Calculated properties

When Ti2YS4I (space group P4/mmm, No. 123) is calculated with r2SCAN, the near-Fermi-level density of states (DOS, window half-width ≈ 0.2 eV) is 0.468 states/eV per atom. When Sn8AuCu (space group C222, No. 21) is calculated with r2SCAN, the E_form is 0.08 eV per atom. We ran PBE on Al12AgNiRh2 (space group I4/mmm, No. 139) (under 8 GPa pressure) and found that its near-Fermi-level density of states (DOS, window half-width ≈ 0.4 eV) is 0.332 states/eV per atom. When Mg2CdZnSe4 (space group R-3m) is calculated with RPBE, the E_form is -0.84 eV per atom.